Calculated properties

| compound | space group | case | functional | configuration-coordinate difference ΔQ between the q = 0 and q = -1 equilibrium geometries [amu^½ Å] | largest atom displacement on changing charge state, 0/-1 [Å] |
|---|---|---|---|---|---|
| Si | - | Sb-C pair (Sb_Si–Cᵢ), total magnetic moment 1 μB for q = 0 and 0 μB for q = -1 | HSE06 hybrid DFT | 3.32 | 0.26 |
| β-Ga2O3 | C2/m | Pd on Ga's site, on the Ga site with 6 O neighbours at a mean 2.00 Å, net spin 1 μB at charge 0 and 2 μB at charge -1 | HSE06 hybrid DFT | 2.01 | 0.19 |